Simulation summary

compound, symmetry, system, theory, result
intermetallic TaNi₄Al₅, No. 123, (001) plane strained biaxially by +1.5%, MACE-MPA-0 (machine-learned potential), strain-induced change in total energy 3.475 meV/atom; half-trace of the in-plane stress tensor (compression negative) 2.892 GPa
FeCo8, I4/mmm, "+1.6% uniaxial strain along [100], other dimensions held", MEAM (force field), strain-induced change in total energy 2.854 meV/atom; σ_uniaxial (tensile > 0) 4.999 GPa
magnesium copper zinc selenide (MgCuZn₂Se₄), No. 121, [100] axis strained uniaxially by +1%, PET-OMat-S (machine-learned potential), strain-induced change in total energy 0.233 meV/atom; σ_uniaxial (tensile > 0) 0.296 GPa
thallium manganese tin telluride (Tl₂MnSnTe₄), No. 121, (001) plane strained biaxially by +1%, MACE-MPA-0 (machine-learned potential), strain-induced change in total energy 0.754 meV/atom; half-trace of the in-plane stress tensor (compression negative) 0.348 GPa